Calculations on ZrPd2Cu (Pmmn) with DFT-r2SCAN yield a density of 9.82 g/cm3, a ΔE vs. competing phases of 24 meV/atom, a crystal binding energy relative to isolated atoms of 5.06 eV/atom and a N(EF) of 0.37 per eV per atom.
Calculations on HfZnAl (Imma) with DFT-PBEsol yield a density of 9.21 g/cm3, a ΔE vs. competing phases of -9 meV/atom and a N(EF) of 0.68 per eV per atom.